Within r²SCAN, a rhenium atom occupying a gallium lattice site (Re_Ga) in InGaZnO4 (indium gallium zinc oxide) (P2/m, #10) (net charge +4, row-wise ordering of Ga and Zn atoms) is found to have a 4-atom average of the Zn net atomic charge (Bader) at 3.5 Å from the defect center of 1.34 e, a net Bader charge of one oxygen atom located 3.7 Å from the centre of the defect of -1.28 e and a net Bader charge of one indium atom located 3.8 Å from the centre of the defect of 1.94 e.
A silver–sulfur defect pair (Ag_Zn–S_O) in wurtzite zinc monoxide (P6_3mc, #186) (charge -1, atom: Zn with 3 O at 1.97 to 1.98 Å and 1 S at 2.22 Å, 2.2 Å from the defect) was studied in r²SCAN, where its ground-state Bader charge of Zn equals 1.18 e and its shift in the QTAIM atomic charge of Zn from its value in the defect-free crystal equals -0.09 e.